DFT results

formula & space group & case & theory & remark & result \\
\hline
TlCoCl$_{3}$ (thallium cobalt trichloride) & P6$_{3}$/mmc, no. 194 & ε$_{biax}$ = -2.4% in the (10$\bar{1}$0) plane, all other strains zero & LDA+U & - & magnetic moment 0.60 μB/atom \\
Zr$_{2}$VAl$_{3}$ & R$\bar{3}$m, no. 166 & uniaxially strained by +1.2% along [0001] & TM & - & density of states within about 0.2 eV of the Fermi level 0.875 states/eV per atom; spin polarisation near the Fermi level -7.79 %; largest spin moment on one atom 0.640 μB \\
K2MnH5 & P4/mmm & - & DFT (r2SCAN) & not the ground state; doubtful: it relaxed to a cell whose proportions differ from the given one's by over 8% & largest spin moment on one atom 3.586 μB \\
ZrAl$_{2}$Si & I4/mmm, no. 139 & - & DFT-PBEsol & - & formation energy -0.52 eV/atom \\
TiZr$_{2}$Si$_{2}$ & P4/mbm, no. 127 & in the TiTa$_{2}$Si$_{2}$ lattice & DFT (r2SCAN) & - & density of states within about 0.2 eV of the Fermi level 0.834 states/eV per atom \\
Na2LiI3Br6 & C2/m & - & DFT-PBEsol & - & formation energy -0.97 eV/atom \\
FeSbS & P2$_{1}$/c, no. 14 & - & hybrid DFT (HSE06) & - & calculated band gap 1.30 eV \\
In$_{2}$GaAl$_{2}$P$_{5}$ & R3m, no. 160 & pressurized to 1 GPa & PET-OMat-S (machine-learned potential) & without LO-TO splitting & highest zone-center phonon 451 cm-1 \\
Nb2VCN2 & Cm & - & DFT-PBEsol & - & calculated band gap 0.00 eV \\
HfTiPt$_{2}$W$_{2}$ & Imm2, no. 44 & in the HfTiNi$_{2}$W$_{2}$ lattice & DFT (r2SCAN) & without LO-TO splitting & highest zone-center phonon 328 cm-1 \\
TaMo$_{5}$ & Cmmm, no. 65 & - & DFT (r2SCAN) & - & lowest optical phonon at the zone centre (negative if imaginary) 130.4 cm⁻¹ \\
PdAgO2 & Pmmm & +1% biaxial strain in the (001) plane & rev-vdW-DF2 & - & volume 13.9 Å³/atom \\